First-principles data

Formula; Symmetry; Functional; Remark; Result
Y6Ag5Bi; Immm; DFT (r2SCAN); -; "intensity reflection coefficient at 450 nm 40 %; intensity reflection coefficient at 550 nm 43 %; intensity reflection coefficient at 633 nm 49 %; intensity reflection coefficient at 650 nm 50 %"
FeSnF₆; C2/m; r2SCAN+U; -; "b-axis hole effective mass 26 mₑ; m_h* (⊥ ab plane) 27 mₑ"
Sr₂YMg; P4mm; DFT (r2SCAN); -; magnetic moment on the yttrium atom 0.34 μB
Na₈OI₃Br₃; R3̄m; r2SCAN+rVV10 shifted to the HSE06 gap; -; "refractive index in the long-wavelength limit 1.68; optical dielectric constant 2.81; refractive index at a wavelength of 589 nm 1.71; zero-frequency electronic birefringence Δn(0) 0.010; double refraction for 589 nm light 0.011; Abbe's number 29"
Rb₂CuMgF₆; P4/mmm; DFT (r2SCAN); -; average volume per atom 13.5 Å³ per atom
C₁₃H₁₃ClN₄O₇; P1̄; r2SCAN+rVV10; -; "mean Bader charge on carbon atoms 0.33 e; mean Bader charge on hydrogen atoms 0.20 e; mean Bader charge on oxygen atoms -0.93 e; mean Bader charge on nitrogen atoms -0.91 e; mean Bader charge on chlorine atoms 3.29 e"
CaPt₂Sn₂; P4/nmm; DFT (r2SCAN); -; "lightness in the CIE L*a*b* color space 83; CIE a* -3; CIELAB yellow-blue coordinate b* 15; CIE 1976 a,b chroma 15"
Nb₆ZnSn; Cmmm; DFT (r2SCAN); -; DOS at the Fermi level (SOC included) 0.63 per eV per atom
Ag₅AuZn₆; Immm; DFT (r2SCAN); metallic, and in good metals electrons carry most of the heat; "B/G 4.78; longitudinal acoustic velocity 3.75 km/s; shear wave velocity 1.52 km/s; average elastic wave velocity v_m 1.72 km/s; θ_Debye 205 K; minimum lattice thermal conductivity 0.61 W/(m K)"
ZnPbP₁₄; Pnma; r2SCAN with spin–orbit coupling; -; r2SCAN-calculated gap including spin-orbit effects 1.46 eV
Cs2NaPmCl6; Fm-3m; r2SCAN+rVV10; -; formation energy from the elements -2.51 eV per atom
CrPd₄Au; Pmmm; DFT (r2SCAN); -; highest spin moment in any atom-centred sphere 3.29 μB
Ta₅W₄Mn; P4/mmm; DFT (r2SCAN); -; "Ta 5d electron count per atom (filled states) 4.0; centroid of the occupied Ta 5d PDOS (E_F = 0) -2.24 eV; W 5d electron count per atom (filled states) 5.0; centroid of the occupied W 5d PDOS (E_F = 0) -2.10 eV; Mn 3d electron count per atom (filled states) 5.9; centroid of the occupied Mn 3d PDOS (E_F = 0) -1.57 eV"
V₂MnCo₉; P4/mmm; DFT (r2SCAN); -; "mean Bader charge on vanadium atoms 1.07 e; mean Bader charge on manganese atoms 0.51 e; mean Bader charge on cobalt atoms -0.29 e"
Cu5Au5In2; C2/m; DFT (r2SCAN); -; "EFG V_zz (In) 3.84 ×10²¹ V/m²; indium electric field gradient (EFG) asymmetry parameter 0.35; magnitude of C_Q(In) 71.7 MHz; highest zero-field quadrupole resonance frequency of the In nuclei 11.8 MHz"
VMn₃Ru₄; Pmmm; DFT (r2SCAN); -; "lightness in the CIE L*a*b* color space 82; CIE a* -1; CIELAB yellow-blue coordinate b* -1; CIE 1976 a,b chroma 1"